First-principles data

Calculations on Y<sub>4</sub>SbS<sub>3</sub> (Cmmm) with rSCAN yield an E<sub>form</sub> of -2.02 eV/atom.

Calculations on Ga3AlP3N (Pm) with MACE-MPA-0 (machine-learned potential) yield a cell volume per atom of 18.0 Å^3/atom.

Calculations on Sn7C (Pm) (+3.6% shear strain between [001] and [010]) with HSE06 yield a calculated VBM–CBM gap of 0.00 eV.

With r2SCAN, we obtain for SrFeCoP<sub>2</sub> (I-4m2) (remark: without LO-TO splitting) a highest phonon wavenumber at q = 0 (without LO–TO splitting) of 414 cm⁻¹.